| Crystal | Symmetry | System | Theory | Remark | Result |
|---|---|---|---|---|---|
| gas-phase dissociative electron attachment e⁻ + GaMe(OH) → Ga(OH) + CH3⁻ | - | - | ωB97M-V//ωB97X-D3(BJ) | not checked against measurements | thermochemical threshold Eth(0 K) 0.80 eV |
| 2H-MoS2 | P63/mmc | Pt on Mo's site | HSE | a charge may not be stable | minimum stable charge q_min -2 e |
| low quartz (SiO2) | - | interstitial hydrogen (H_i), charge 0, spin 1/2, about C2 symmetry, nucleus: O with 2 Si at 1.61 Å, 2.72 Å from the atom with the most spin, mean of 2 alike | HSE | this charge is never the stable one | isotropic part of the ¹⁷O hyperfine tensor -1.51 MHz; electron–nuclear dipolar coupling constant T for ¹⁷O (A∥ = A_iso + 2T) -1.85 MHz; e²qQ/h for ¹⁷O -5.48 MHz; asymmetry parameter η 0.21; ∫(ρ↑ − ρ↓) dV over the atom's Voronoi cell 0.009 electrons; p-orbital spin population in the atom's PAW sphere 0.007 electrons |
| amorphous WO3 with 4.1 OH per nm² (a model of tungsten's native oxide) | - | reaction MoO2Cl2 → MoO2Cl* + Cl*, 1.46 nm² cell | HSE06-D3(BJ)//r2SCAN+rVV10 | not checked against measurements; one patch of a glass that a learned potential made | reaction energy with the products still adsorbed, referenced to the separated reactants -0.56 eV |
| Br-covered W(110) (3.5 Br atoms per nm² on the terrace) | - | etch step *WBr + *Br → WBr2(g) (the W is an adatom, and takes Br from the terrace), 1.13 nm² cell | r2SCAN+rVV10 | - | ΔZPE‡ -0.01 eV |
| bixbyite In2O3 | Ia-3 | Ta on In's site, charge +2, on the In site with 6 O at 2.13 to 2.23 Å, atom: O with 1 Ta at 1.97 Å and 3 In at 2.25 to 2.37 Å, 2.0 Å from the defect | r2SCAN ΔSCF | such values missed their lab check | EB(O 1s) − EB(O 1s, perfect crystal) 1.26 eV; initial-state O 1s binding-energy shift with respect to the pristine crystal 1.24 eV; final-state relaxation contribution to the O 1s BE shift from the perfect-lattice value 0.02 eV |
| amorphous Al2O3 film surface with an areal OH density of 7.2/nm² | - | reaction MoCl5 → MoCl4* + Cl* at a full inhibitor layer of butylphosphonic acid (bound by BuPO3H2 + OH* → PC4H10O3* + H2O; 5.4 per nm²), 1.11 nm² cell | r2SCAN+rVV10 | not checked against measurements; from a constrained structure, not a true saddle; one patch of a glass that a learned potential made; the reference layer relaxed to a lower form; the slab has a lower form | TS energy relative to separated reactants 9.08 eV; ΔE‡ (from the adsorbed state) 9.60 eV; change in transition-state energy on inhibition, inhibited minus uninhibited, most favourable site on each surface 10.84 eV |
| COH adsorbate on a Si/Ti-terminated (131) slab of C54-type TiSi2 (bulk axes a < b < c) | - | - | RPBE//rev-vdW-DF2 | the same calculation in rev-vdW-DF2 missed its lab check | ΔE_form with CH4, H2O and H2 gases as the energy reference 2.23 eV |
| amorphous HfO2 film surface with an areal OH density of 6.7/nm² | - | 1,2,4-triazole adsorbed, 1.19 nm² cell | rev-vdW-DF2//r2SCAN+rVV10 | not checked against measurements; one patch of a glass that a learned potential made | molecular ΔE_ads (negative for binding) -1.31 eV |
| clean (0001) surface of cobalt | - | reaction Ru(EtCp)2 → Ru(EtCp)* + EtCp* (Ru(EtCp)2 = bis(ethylcyclopentadienyl)ruthenium) at a full inhibitor layer of bis(dimethylamino)dimethylsilane (bound by SiMe2(NMe2)2 → SiC6H17N2* + ½ H2; 0.7 per nm²), 1.47 nm² cell | optB88-vdW//r2SCAN+rVV10 | not checked against measurements; the inhibitors move aside, over an unknown barrier | reaction energy with the products still adsorbed, referenced to the separated reactants -2.15 eV |
| the reaction SiF* + H* → HF* + Si* on Ni-terminated δ-Ni2Si(100) (axes b < a < c) | - | - | harmonic transition-state theory on optB88-vdW//rev-vdW-DF2 | the same calculation in rev-vdW-DF2 missed its lab check on barriers; the surface itself rearranges | 300 °C reverse rate constant per site at unit coverages, log10(k/s⁻¹) 8.3 |
| amorphous In-Ga-Zn oxide (In:Ga:Zn = 4:2:3) | - | interstitial H (charge -1) | r²SCAN | not checked against measurements; a learned potential made the glass; without the cell's charged background, about 0.2 eV higher per unit of positive charge; with the core hole its sign may differ; some sites include a lasting rearrangement of the glass; most sites probably have a lower form | O 1s core-level shift ΔEB in the initial-state approximation, averaged over all O within 4 Å of the defect and referenced to those atoms without the defect (mean value for 23 sites) -0.13 eV; initial-state chemical shift of the O 1s binding energy (average for neighbouring O atoms up to 4 Å from the defect, relative to their own defect-free values, lower end of the range over 23 sites) -0.26 eV; initial-state O 1s BE shift (avg. over O within 4 Å of the defect vs. same atoms without it, max. of 23 sites) 0.07 eV |
| Si(111) with one H bonded to every outermost Si atom | - | etch step F2(g) → F (on a further H) + F (on a further Si), with the surface's Si-H parted, which frees HF (the first reaction of F2 near the Si-Si back bond of (*Si)3SiF), 1.15 nm² cell | RPBE//r2SCAN+rVV10 | not checked against measurements | energy of reaction, separated reactants to product -6.18 eV |
| amorphous InGaZnO4 | - | Ga atom (bonded to 4 O; 3.33 Å from the defect) at interstitial H (charge -1; as H on metal; nearest metals In at 1.9 Å, In at 2.0 Å, Zn at 3.3 Å, Zn at 3.3 Å and Ga at 3.3 Å) | r²SCAN | such values missed their lab check; a learned potential made the glass; usually not the lowest form at this charge | ⁷¹Ga C_Q 21.1 MHz; electric field gradient asymmetry parameter 0.72 |
| CH3NH2 on a ScSi(010) surface terminated by both Sc and Si atoms (indexed with c < a < b) | - | - | rev-vdW-DF2 | this method missed its lab check; the program warned about an electronic state | chemisorption or physisorption energy (negative if bound) -1.17 eV; ΔE_form with CH4, NH3 and H2 gases as the energy reference -0.13 eV |
| orthorhombic YMg4Cu | Cmmm | r2SCAN structure, axes c < a < b | GGA-PBEsol | - | Fermi velocity averaged over the Fermi surface 4.84 ×10⁵ m/s |